First-principles data

compound; space group; functional; result
orthorhombic CoRuSiP; Pmn21; r²SCAN; "density 7.34 g/cm³; energy above competing phases 23 meV/atom; cohesive energy 5.34 eV/atom; states at Fermi level 0.13 per eV per atom"
tetragonal Ag2CuSbS4; I-42m; HSE06 with spin-orbit coupling; computed band gap 0.67 eV